First-principles data

crystal	system	method	remark	smallest bond length d(Al–Ru) [angstrom]	maximum bond distance r_max(Al–Ru) [angstrom]	lower end of the Al–Al bond-length range [angstrom]	d_max(Al–Al) [angstrom]	Al(surface)-Cl(adsorbate) bond distance [angstrom]	Al(surface)-Mo(adsorbate) bond distance [angstrom]
bare RuAl(110)	surface Al atom (bonded to 6 Ru and 4 Al, and to Cl and Mo of the adsorbate; 0.2 Å below the adsorbate-free surface's top heavy atom) beside intact adsorbed MoO2Cl2, coverage 1.00 per nm²	r²SCAN+rVV10	partly dissociated, with a bond stretched by over 18%; at best metastable, as a reacted form is lower	2.41	2.67	2.83	3.00	2.46	2.94